According to HSE06 hybrid DFT, matsubaraite (Sr4Ti5Si4O22) (C2/m) has a HSE06 density-of-states hole mass m_dh of 7.06 mₑ, a p-type Fermi surface complexity factor calculated with the HSE06 hybrid functional of 1.2, a minimum effective mass of holes over all directions at the HSE06 level of 2.37 mₑ, a smallest HSE06-calculated vertical energy distance from the hole band to the next band near the VB edge of 0.08 eV, an assured hole Fermi surface complexity factor (HSE06) of 1.2 and an assured DOS mass m_d* for holes from HSE06 of 7.06 mₑ.